Calculated properties

crystal & symmetry & system & method & remark & result \\
\hline
PtIr$_{5}$Hf$_{2}$ & Pbam, no. 55 & - & hybrid DFT (HSE06) & - & density of states within about 0.4 eV of the Fermi level 0.360 states/eV per atom \\
Y$_{2}$Se$_{3}$(010) surface & C2/c, no. 15 & 18.0 Å slab & hybrid DFT (HSE06) & - & mean distance to the nearest neighbour 2.774 Å; distance between the film's outermost nuclei 16.13 Å; shortest distance between two atoms 2.681 Å \\
SnVHfS$_{6}$ & Cm, no. 8 & 2D sheet, number of layers: 2 & rVV10 & - & largest spin moment on one atom 1.009 μB \\
CdAg$_{2}$SiS$_{4}$ & Pmn2$_{1}$, no. 31 & silicon-site bismuth, 1/4 substitution & DFT-PBEsol & - & net spin moment of the cell 0.926 μB; largest spin moment on one atom 0.142 μB \\
AgCa$_{2}$ & P-62m, no. 189 & - & DFT (r2SCAN) & - & energy of formation -0.2 eV per atom \\
Na$_{2}$Te$_{2}$O$_{7}$ & Imma, no. 74 & sodium-site zinc (site 1 of 2), 1/8 substitution & DFT (r2SCAN) & - & substitution energy 1.6 eV \\
AlNiZr(10-10) surface & P-62m, no. 189 & 5.9 Å slab & DFT-PBEsol & - & surface energy 2.3 J/m² \\
NaLa2TlSe3S & Pm & - & DFT-PBEsol & doubtful & mean electron mass 0.71 electron masses \\
Pd$_{3}$Mo$_{2}$(110) surface & I4/mmm, no. 139 & 3.8 Å slab & DFT (r2SCAN) & - & mean distance to the nearest neighbour 2.575 Å; distance between the film's outermost nuclei 1.963 Å; shortest distance between two atoms 2.476 Å \\
Mg$_{2}$KCsSb$_{2}$ & P4mm, no. 99 & neutral antimony vacancy (site 2 of 2), 24-atom supercell, referenced to the pure elements & DFT-PBEsol & - & defect formation energy 3.1 eV \\
SiGe & P-4m2, no. 115 & neutral germanium vacancy (next to 2 Ge and 2 Si), 64-atom simulation cell & DFT (r2SCAN) & doubtful: the moment doesn't fit the electron count, so bands are partly filled on this k-mesh & calculated gap between filled and empty levels 0.000 eV \\
InZr$_{2}$Mg & I4/mmm, no. 139 & neutral nitrogen in an interstitial position, 32-atom simulation cell & DFT (LDA) & - & density of states within about 0.4 eV of the Fermi level 0.806 states/eV per atom \\
Ga$_{2}$Zn$_{2}$CaBa & P-3m1, no. 164 & gallium-site aluminum, 1/8 substitution & DFT-PBEsol & - & density of states within about 0.4 eV of the Fermi level 0.525 states/eV per atom \\
Fe$_{2}$Si(10-10) surface & P-62m, no. 189 & 5.6 Å slab & hybrid DFT (HSE06) & - & calculated band gap 0.0 eV \\
CoMgGe & P4/nmm, no. 129 & - & PBEsol+DMFT & - & largest lasting moment of a d shell in the paramagnet 0.162 μB; largest instantaneous moment of a d shell 1.371 μB \\
Zn$_{5}$HgSe$_{6}$ & P1, no. 1 & zinc-site aluminum (site 1 of 5), 1/20 substitution & hybrid DFT (HSE06) & - & calculated widest gap near the Fermi level 1.537 eV; calculated gap between filled and empty levels 0.000 eV \\
CrW & - & (001)-oriented film, approx. thickness: 13 Å, orientation: {110} (parent cubic basis) & DFT-PBEsol & - & density of states within about 0.2 eV of the Fermi level 0.825 states/eV per atom \\
AlRh$_{2}$Mo(110) surface & P4/mmm, no. 123 & 9.9 Å slab & v2-sregTM & - & density of states within about 0.2 eV of the Fermi level 0.784 states/eV per atom \\
β-Al2TiO5 & Cmcm & Ni substituting for Al, 1 in 12 & hybrid DFT (HSE06) & - & substitution energy 5.8 eV \\
PtIrLa$_{3}$(110) surface & C2/m, no. 12 & 8.2 Å slab & hybrid DFT (HSE06) & - & work function 2.8 eV \\
Al$_{6}$Ca$_{4}$O$_{13}$ & I-43m, no. 217 & calcium-site indium, 1/8 substitution & mTASK & - & net spin moment of the cell 1 μB; largest spin moment on one atom 0.349 μB \\
Mg$_{2}$BaSi$_{2}$ & I4/mmm, no. 139 & magnesium-site aluminum, 1/10 substitution & DFT-PBEsol & - & substitution energy 0.2 eV \\
Ti$_{2}$NbHfC$_{4}$ & Cm, no. 8 & - & DFT-PBEsol & - & volume 11 Å³ per atom \\
SrMgAg2Ga2 & - & (10-10) film, about 12 Å thick, with Au for the outermost Ag & DFT-PBEsol & - & calculated band gap 0.0 eV \\